Computed values

[r2SCAN] Gd3SbO7 [Cmcm, orthorhombic], temp. 300 K: frequency below which phonons contribute 50% of κ_L in 100 nm grains = 95 1/cm, frequency below which phonons contribute 90% of κ_L in 100 nm grains = 423 1/cm
[r2SCAN] CaBi2SnO8 [Cmmm, orthorhombic], temp. 300 K: frequency below which phonons contribute 50% of κ_L in 100 nm grains = 79 1/cm, frequency below which phonons contribute 90% of κ_L in 100 nm grains = 204 1/cm
[r2SCAN+U] Ni2PdF8 [C2/m, monoclinic], temp. 300 K: frequency below which phonons contribute 50% of κ_L in 100 nm grains = 67 1/cm, frequency below which phonons contribute 90% of κ_L in 100 nm grains = 175 1/cm
[r2SCAN] AlCr5Se8 [F-43m, cubic], temp. 300 K: frequency below which phonons contribute 50% of κ_L in 100 nm grains = 59 1/cm, frequency below which phonons contribute 90% of κ_L in 100 nm grains = 127 1/cm
[r2SCAN] Ba3ZnTiWO9 [P6_3mc, hexagonal], temp. 600 K: frequency below which phonons contribute 50% of κ_L in 100 nm grains = 60 1/cm, frequency below which phonons contribute 90% of κ_L in 100 nm grains = 294 1/cm
[r2SCAN] CaSnN2 [R-3m, rhombohedral], temp. 300 K: frequency below which phonons contribute 50% of κ_L in 100 nm grains = 139 1/cm, frequency below which phonons contribute 90% of κ_L in 100 nm grains = 285 1/cm
[r2SCAN+rVV10] BaSr4Te5 [I4/mmm], at 300 K: frequency below which phonons contribute 50% of κ_L in 100 nm grains = 62 1/cm, frequency below which phonons contribute 90% of κ_L in 100 nm grains = 92 1/cm
[r2SCAN+rVV10] Ag2ZnGeTe4 [I-4, tetragonal], temp. 300 K: frequency below which phonons contribute 50% of κ_L in 100 nm grains = 32 1/cm, frequency below which phonons contribute 90% of κ_L in 100 nm grains = 80 1/cm
[r2SCAN] BiZrO4 [P-1], at 300 K: frequency below which phonons contribute 50% of κ_L in 100 nm grains = 55 1/cm, frequency below which phonons contribute 90% of κ_L in 100 nm grains = 279 1/cm
[r2SCAN] HfNiSi [F-43m, cubic], temp. 600 K: frequency below which phonons contribute 50% of κ_L in 100 nm grains = 80 1/cm, frequency below which phonons contribute 90% of κ_L in 100 nm grains = 133 1/cm
[r2SCAN] ZnPtTeO6 [P4_2nm, tetragonal], temp. 600 K: frequency below which phonons contribute 50% of κ_L in 100 nm grains = 94 1/cm, frequency below which phonons contribute 90% of κ_L in 100 nm grains = 214 1/cm
[r2SCAN+rVV10] Ca3As2P [P-62m, hexagonal], temp. 300 K: frequency below which phonons contribute 50% of κ_L in 100 nm grains = 76 1/cm, frequency below which phonons contribute 90% of κ_L in 100 nm grains = 183 1/cm
[r2SCAN] SrRh2(P2O7)2 [P-1, triclinic], temp. 300 K: frequency below which phonons contribute 50% of κ_L in 100 nm grains = 81 1/cm, frequency below which phonons contribute 90% of κ_L in 100 nm grains = 274 1/cm
[r2SCAN+rVV10] rhodium(III) bromide (RhBr3) [C2/m, monoclinic], temp. 300 K: frequency below which phonons contribute 50% of κ_L in 100 nm grains = 48 1/cm, frequency below which phonons contribute 90% of κ_L in 100 nm grains = 110 1/cm
[r2SCAN] double perovskite Sr2LuNbO6, temp. 300 K: frequency below which phonons contribute 50% of κ_L in 100 nm grains = 73 1/cm, frequency below which phonons contribute 90% of κ_L in 100 nm grains = 226 1/cm
[r2SCAN+U] CaNi2TeO6 [R3, rhombohedral], temp. 300 K: frequency below which phonons contribute 50% of κ_L in 100 nm grains = 86 1/cm, frequency below which phonons contribute 90% of κ_L in 100 nm grains = 182 1/cm